Computed values

Task: estimate the transition-state theory on r2SCAN+rVV10 result for the reaction Si-O + NH3 → Si-NH2 + H-O of one molecule with one Si-O bond in amorphous SiO_x network with stoichiometry x = 1.5 (represented by Si$_{44}$O$_{66}$) (representative scissile bond of 1.63 Å, attacked Si center 4-fold coordinated by O, departing O 2-fold by Si with a bond angle of 156°) (remark: not checked against measurements; the glass is a bond-switching model; may be several orders of magnitude too high; no tunnelling or back reaction).
Answer: log₁₀ of the elementary-step rate constant in s⁻¹ once the molecule has reached the bond, at 25 °C -22.7 and log10 of the number of reactions per bond per second at 25 °C when equilibrated with the gas at 1 bar -24.4

Task: estimate the BEEF-vdW + harmonic transition-state theory on rescaled rev-vdW-DF2 geometries and vibrations result for bulkward diffusion of Cl at δ-Ni$_{2}$Si(100) (Ni termination) (axes b < a < c, 1.9 Cl atoms/nm², from its most stable site on the surface to that 2.15 to 4.3 Å deep) (remark: not checked against measurements; a whole plane shifted sideways, so it may depend on the slab's size; the saddle leads to a state with a displaced host atom).
Answer: rate constant at 200 °C expressed as log₁₀(k/s⁻¹) -67.9, rate constant at 300 °C expressed as log₁₀(k/s⁻¹) -53.9 and rate constant at 400 °C expressed as log₁₀(k/s⁻¹) -44.1

Q: What does BEEF-vdW + harmonic transition-state theory on rescaled rev-vdW-DF2 geometries and vibrations give for inward diffusion of O at the Si/Ti-terminated C54-TiSi2(131) surface (axes a < b < c, the most weakly bound atom of an adsorbed layer of 5.4 O atoms/nm² (4 per cell), with the others left on the surface, from its most stable site up to 2.15 Å deep to that 2.15 to 4.3 Å deep) (remark: not checked against measurements; metastable, as a structure with another adatom moved lies lower)?
A: The rate constant at 200 °C expressed as log₁₀(k/s⁻¹) is 2.2, the rate constant at 300 °C expressed as log₁₀(k/s⁻¹) is 4.1 and the rate constant at 400 °C expressed as log₁₀(k/s⁻¹) is 5.4.

Task: estimate the rev-vdW-DF2 + harmonic transition-state theory result for outward diffusion of H at the ferromagnetic Co(0001) surface (the most weakly bound atom of an adsorbed layer of 10.5 H atoms/nm² (5 per cell), with the others left on the surface, from its most stable site up to 2.15 Å deep to that on the surface, no tunneling) (remark: not checked against measurements).
Answer: rate constant at 200 °C expressed as log₁₀(k/s⁻¹) 10.7, rate constant at 300 °C expressed as log₁₀(k/s⁻¹) 11.1 and rate constant at 400 °C expressed as log₁₀(k/s⁻¹) 11.4

Q: What does RPBE + harmonic transition-state theory on rescaled rev-vdW-DF2 geometries and vibrations give for outward diffusion of C at the Ti(0001) surface (1.9 C atoms/nm², from its most stable site up to 2.15 Å deep to that on the surface) (remark: the same calculation in rev-vdW-DF2 missed its lab check; magnetic, but relaxed without spin)?
A: The rate constant at 200 °C expressed as log₁₀(k/s⁻¹) is 3.3, the rate constant at 300 °C expressed as log₁₀(k/s⁻¹) is 5.1 and the rate constant at 400 °C expressed as log₁₀(k/s⁻¹) is 6.3.

Q: What does rev-vdW-DF2 + harmonic transition-state theory give for outward diffusion of O at the Al/Rh-terminated RhAl(110) surface (1.3 O atoms/nm², from its most stable site 2.15 to 4.3 Å deep to that up to 2.15 Å deep) (remark: not checked against measurements)?
A: The rate constant at 200 °C expressed as log₁₀(k/s⁻¹) is 10.4, the rate constant at 300 °C expressed as log₁₀(k/s⁻¹) is 10.9 and the rate constant at 400 °C expressed as log₁₀(k/s⁻¹) is 11.2.

Task: estimate the BEEF-vdW + harmonic transition-state theory on rescaled rev-vdW-DF2 geometries and vibrations result for inward transport of H at the Si-terminated hexagonal MoSi$_{2}$(10$\bar{1}$1) surface (9.8 H atoms per nm² adsorbed (7 per cell), weakest-bound atom only, from its best site no deeper than 2.15 Å to the best site in the 2.15–4.3 Å depth range, remaining H left on the surface, over-the-barrier only) (remark: not checked against measurements).
Answer: rate constant at 200 °C expressed as log₁₀(k/s⁻¹) 7.1, rate constant at 300 °C expressed as log₁₀(k/s⁻¹) 8.1 and rate constant at 400 °C expressed as log₁₀(k/s⁻¹) 8.9

Q: What does RPBE + harmonic transition-state theory on rescaled rev-vdW-DF2 geometries and vibrations give for outward diffusion of O at the Ni/Si-terminated NiSi(010) surface (axes b < a < c, 1.7 O atoms/nm², from its most stable site up to 2.15 Å deep to that on the surface) (remark: not checked against measurements; a whole plane shifted sideways, so it may depend on the slab's size; a lower route may have been missed; rough, as the saddle is mainly a motion of other atoms)?
A: The rate constant at 200 °C expressed as log₁₀(k/s⁻¹) is 7.1, the rate constant at 300 °C expressed as log₁₀(k/s⁻¹) is 8.1 and the rate constant at 400 °C expressed as log₁₀(k/s⁻¹) is 8.9.

Task: estimate the BEEF-vdW + harmonic transition-state theory on rescaled rev-vdW-DF2 geometries and vibrations result for S diffusion into the Nb(110) surface (from the most stable adsorbed state of S to its most stable absorbed state at depth ≤ 2.15 Å, at 1.6 atoms/nm²) (remark: not checked against measurements).
Answer: rate constant at 200 °C expressed as log₁₀(k/s⁻¹) -18.1, rate constant at 300 °C expressed as log₁₀(k/s⁻¹) -12.8 and rate constant at 400 °C expressed as log₁₀(k/s⁻¹) -9.0

Task: estimate the transition-state theory on r2SCAN+rVV10 result for the reaction Si-O + HCl → Si-Cl + H-O of one molecule with one Si-O bond in amorphous Si$_{40}$O$_{40}$N$_{18}$C$_{10}$H$_{14}$ cell representing SiOCN with 11 at.% H (representative scissile bond of 1.6 Å, attacked Si center 4-fold coordinated by O, departing O 2-fold by Si with a bond angle of 142°) (remark: not checked against measurements; the glass is a bond-switching model; may be several orders of magnitude too high; the attacked bond doesn't fully break; no tunnelling or back reaction).
Answer: log₁₀ of the elementary-step rate constant in s⁻¹ once the molecule has reached the bond, at 25 °C -18.9 and log10 of the number of reactions per bond per second at 25 °C when equilibrated with the gas at 1 bar -23.2

Task: estimate the RPBE + harmonic transition-state theory on rescaled rev-vdW-DF2 geometries and vibrations result for inward transport of atomic sulfur at the Mo$_{3}$Si (110) facet terminated by silicon (1.5 S atoms/nm², from the lowest-energy site within 2.15 Å below the surface to the lowest-energy site at a depth of 2.15–4.3 Å) (remark: not checked against measurements; a host atom moved far off its site; metastable, as a structure with a displaced host atom lies lower).
Answer: rate constant at 200 °C expressed as log₁₀(k/s⁻¹) -14.2, rate constant at 300 °C expressed as log₁₀(k/s⁻¹) -9.6 and rate constant at 400 °C expressed as log₁₀(k/s⁻¹) -6.3

Q: What does BEEF-vdW + harmonic transition-state theory on rescaled rev-vdW-DF2 geometries and vibrations give for B diffusion into the Ru(10$\bar{1}$0) surface (1.4 B atoms/nm², from the lowest-energy site within 2.15 Å below the surface to the lowest-energy site at a depth of 2.15–4.3 Å) (remark: not checked against measurements; a host atom moved far off its site)?
A: The rate constant at 200 °C expressed as log₁₀(k/s⁻¹) is -13.1, the rate constant at 300 °C expressed as log₁₀(k/s⁻¹) is -8.6 and the rate constant at 400 °C expressed as log₁₀(k/s⁻¹) is -5.4.

Q: What does RPBE + harmonic transition-state theory on rescaled rev-vdW-DF2 geometries and vibrations give for outward O migration at the Al-terminated (110) surface of TiAl in its γ phase (indices of the four-atom cell, the most weakly bound atom of an adsorbed layer of 10.2 O atoms/nm² (7 per cell), with the others left on the surface, from its most stable site 2.15 to 5 Å deep to that up to 2.15 Å deep) (remark: not checked against measurements)?
A: The rate constant at 200 °C expressed as log₁₀(k/s⁻¹) is 2.9, the rate constant at 300 °C expressed as log₁₀(k/s⁻¹) is 4.7 and the rate constant at 400 °C expressed as log₁₀(k/s⁻¹) is 5.9.

Task: estimate the transition-state theory on r2SCAN+rVV10 result for the reaction Si-O + HF → Si-F + H-O of one molecule with one Si-O bond in glassy CaMgSi$_{2}$O$_{6}$ (one scissile bond (1.6 Å, chosen for a low TS), attacked Si center bound to 4 O, leaving-group O to 1 Si and 2 Ca at 94° and 134° to the scissile bond) (remark: not checked against measurements; a learned potential made the glass; other bonds change too; may be several orders of magnitude too high; the search is unsure in glasses with a metal; includes the molecule's move from another atom, where it may react more easily; rough, as the saddle's unstable mode wasn't resolved; the attacked bond doesn't fully break; no tunnelling or back reaction).
Answer: log₁₀ of the elementary-step rate constant in s⁻¹ once the molecule has reached the bond, at 25 °C 1.9

Task: estimate the rev-vdW-DF2 + harmonic transition-state theory result for boron outdiffusion at the rhodium (110) surface (1.6 B atoms/nm², from the lowest-energy site at a depth of 2.15–4.3 Å to the lowest-energy site within 2.15 Å below the surface) (remark: not checked against measurements).
Answer: rate constant at 200 °C expressed as log₁₀(k/s⁻¹) -6.0, rate constant at 300 °C expressed as log₁₀(k/s⁻¹) -2.7 and rate constant at 400 °C expressed as log₁₀(k/s⁻¹) -0.3

Q: What does transition-state theory on r2SCAN+rVV10 give for the reaction Si-O + HCl → Si-Cl + H-O of one molecule with one Si-O bond in glassy HfSiO$_{4}$ (representative scissile bond of 1.62 Å, attacked Si center 4-fold coordinated by O, departing O 2-fold by Si with a bond angle of 138°) (remark: not checked against measurements; a learned potential made the glass; other bonds change too; the search is unsure in glasses with a metal; includes the molecule's move from another atom, where it may react more easily; rough, as the saddle's unstable mode wasn't resolved; the attacked bond doesn't fully break; no tunnelling or back reaction)?
A: The log₁₀ of the elementary-step rate constant in s⁻¹ once the molecule has reached the bond, at 400 °C is 5.9 and the log₁₀ of the elementary-step rate constant in s⁻¹ once the molecule has reached the bond, at 900 °C is 8.9.